Calculated properties

| Crystal | Space group | Theory | Density of states within about 0.4 eV of the Fermi energy [states/eV per atom] |
|---|---|---|---|
| Si2CGe | Pmn21 | GFN1-xTB (tight binding) | 0.064 |
| ordered TiSi0.75Ge0.25 | Fmmm | optB88-vdW | 0.621 |